Computed values

| formula | case | functional | remark | lowest formation energy plus long-range migration barrier (charge +1) [eV] |
|---|---|---|---|---|
| interstitial H in amorphous In-Mg oxide (In:Mg = 5:1) | 145-atom sample no. 1, Fermi level at the conduction band minimum, against ½H2 | HSE06 (relaxed in HSE06) | a learned potential made the glass; the activation energy is too high, to judge by measurements on In-Ga-Zn oxides | -0.08 |
| interstitial H in non-crystalline In-Ga oxide of metal ratio In:Ga = 1:2 | 180-atom sample no. 7, Fermi level at the conduction band minimum, against ½H2 | DD-PBE0 | a learned potential made the glass; the activation energy is too high, to judge by measurements | 0.81 |
| H_i in a-In-Ga-Zn-O (In:Ga:Zn = 2:1:3) | mean over samples, Fermi level at the conduction band minimum, against ½H2 | r2SCAN | a learned potential made the glass; the activation energy is too high, to judge by measurements | -0.10 |
| H_i in a-In-Ga-Zn-O (In:Ga:Zn = 2:2:1) | 168-atom sample no. 8, Fermi level at the conduction band minimum, against ½H2 | HSE06 | a learned potential made the glass; the activation energy is too high, to judge by measurements | 0.16 |